r2SCAN gives tetragonal PdSrGe2Si (space group I4mm) an ε_2^inter(0.5 eV) of 59, an ε_2^inter(0.75 eV) of 40, an ε_2^inter(1 eV) of 29, an ε_2^inter(1.25 eV) of 22, an ε_2^inter(1.5 eV) of 16 and an ε_2^inter(2 eV) of 12.

r2SCAN predicts that monoclinic Hf3ScSi4 (space group Pm) has an ε_2^inter(3 eV) of 15 and an ε_2^inter(5 eV) of 12.

r2SCAN gives orthorhombic Cu4Si (space group Imma) an ε_2^inter(0.5 eV) of 64, an ε_2^inter(0.75 eV) of 33, an ε_2^inter(1 eV) of 19, an ε_2^inter(1.25 eV) of 18, an ε_2^inter(1.5 eV) of 16 and an ε_2^inter(2 eV) of 15.

r2SCAN gives tetragonal ZnAg3Sc4 (space group P4/mmm) an ε_2^inter(3 eV) of 8.3 and an ε_2^inter(5 eV) of 6.9.

r2SCAN gives Sr2CuZn7 (space group P-4m2) an ε_2^inter(3 eV) of 6.0 and an ε_2^inter(5 eV) of 4.3.

r2SCAN+rVV10 predicts that BaYbPBr (space group R3m) has an ε_2^inter(3 eV) of 4.1 and an ε_2^inter(5 eV) of 5.7.

r2SCAN gives orthorhombic thorium digermanide (space group Cmcm) an ε_2^inter(3 eV) of 15 and an ε_2^inter(5 eV) of 10.

r2SCAN gives cubic Al6Ni2Y3 (space group Im-3m) an ε_2^inter(3 eV) of 16 and an ε_2^inter(5 eV) of 6.9.

r2SCAN predicts that LaIrAl11 (space group C2/m) has an ε_2^inter(0.5 eV) of 142, an ε_2^inter(0.75 eV) of 97, an ε_2^inter(1 eV) of 68, an ε_2^inter(1.25 eV) of 56, an ε_2^inter(1.5 eV) of 46 and an ε_2^inter(2 eV) of 29.

r2SCAN predicts that hexagonal CoTi3Hf3As2 (space group P-62m) has an ε_2^inter(0.5 eV) of 62, an ε_2^inter(0.75 eV) of 42, an ε_2^inter(1 eV) of 28, an ε_2^inter(1.25 eV) of 36, an ε_2^inter(1.5 eV) of 28 and an ε_2^inter(2 eV) of 18.

r2SCAN predicts that IrAl3 (space group Cmcm) has an ε_2^inter(0.5 eV) of 20, an ε_2^inter(0.75 eV) of 12, an ε_2^inter(1 eV) of 13, an ε_2^inter(1.25 eV) of 15, an ε_2^inter(1.5 eV) of 21 and an ε_2^inter(2 eV) of 25.

r2SCAN gives rhombohedral Pt2IrBa6 (space group R-3) an ε_2^inter(3 eV) of 7.7 and an ε_2^inter(5 eV) of 3.1.

r2SCAN gives monoclinic PdSr2P2 (space group C2/m) an ε_2^inter(3 eV) of 8.1 and an ε_2^inter(5 eV) of 5.6.

r2SCAN predicts that rhombohedral CuPt2La (space group R-3m) has an ε_2^inter(3 eV) of 11 and an ε_2^inter(5 eV) of 7.3.

r2SCAN gives orthorhombic Ir2Sc7Te2 (space group Imm2) an ε_2^inter(3 eV) of 11 and an ε_2^inter(5 eV) of 7.9.

r2SCAN predicts that monoclinic PdNi2Te2 (space group C2/c) has an ε_2^inter(0.5 eV) of 78, an ε_2^inter(0.75 eV) of 36, an ε_2^inter(1 eV) of 29, an ε_2^inter(1.25 eV) of 28, an ε_2^inter(1.5 eV) of 22 and an ε_2^inter(2 eV) of 14.